Calculated properties

formula, space group, method, bulk modulus [GPa]
rhombohedral Ba₂AgAs, R3̄m, r2SCAN, 22
trigonal MoCo₂Au₂, P3̄m1, PBEsol, 180
Sr2SbSnP, P21/m, PET-MAD-S 1.6 (machine-learned potential), 35
tetragonal HfNb₂Au, P4/mmm, HSE06, 161
rhombohedral Hf₂Ta₃Pt, R3̄m, PBEsol, 190
monoclinic Nb₂NiPt₃, C2, r2SCAN, 251
rhombohedral Al₄P₃Bi, R3m, PBEsol, 70
monoclinic Pb₄SiGe₅, Cm, PET-OMat-S (machine-learned potential), 40
rhombohedral Al₅P₃Sb₂, R3m, PBEsol, 70
SrMgSi, Pnma, r2SCAN, 46
Ba2Sr2Pd, P4/mmm, PET-OMat-S (machine-learned potential), 17
half-Heusler LiAlSi, -, AM05, 66
orthorhombic Cs₂PtS₂, Immm, PBEsol, 37
NbW3MoC5, P3m1, PBEsol, 373
tetragonal HfTiNbAu, P4mm, PBEsol, 151
rhombohedral RuPt₂Al₄, R3̄m, HSE06, 181
Ga2AlP2N, Cm, LDA, 115
orthorhombic zinc metatitanate, Cmc2₁, PET-MAD-S 1.6 (machine-learned potential), 166
triclinic NaAlP₂Se₄S₂, P1, PET-MAD-S 1.6+D3(BJ) (machine-learned potential), 28
monoclinic Cd₂Sn₂NAs₃, C2, PET-OMat-S+D3(BJ) (machine-learned potential), 61
tetragonal La₂ScCu, P4mm, HSE06, 39
cubic platinum digermanide, Fm3̄m, HSE12s, 133
tetragonal Ga₂Al₂B₃Sb₇, I4̄m2, PET-OMAD-S (machine-learned potential), 67
cubic double perovskite strontium aluminum tantalate, -, PBEsol, 184
orthorhombic LaNi₂PC, Cmcm, PET-MAD-S 1.6 (machine-learned potential), 129
tetragonal CoRh₃Sn₈, P422, PBEsol, 124
tetragonal LaIrGe₂Sn, I4mm, PET-OMat-S (machine-learned potential), 93
monoclinic InAlBP₃, Cm, PET-MAD-S 1.6 (machine-learned potential), 92
Ta4NbW5, P4/mmm, HSE06, 260
orthorhombic RbLi₂F₃, Immm, PET-MAD-S 1.6 (machine-learned potential), 51
tetragonal Y₂AuIn, P4/mmm, PET-OMAD-S (machine-learned potential), 70
MnZrF6, R-3, PBEsol, 26